Computed values

Yb2SO (P4/mmm, tetragonal) by GGA-PBE (remark: 4f levels left out) => hole effective mass m_h* harmonically averaged over directions 0.581 mₑ
ordered Sr3Si0.5Ge0.5O (Pmma, orthorhombic), +0.8% biaxial strain in the (001) plane by GGA-PBE (remark: doubtful: the gap is so narrow that the bands may be inverted) => hole effective mass m_h* harmonically averaged over directions 0.104 mₑ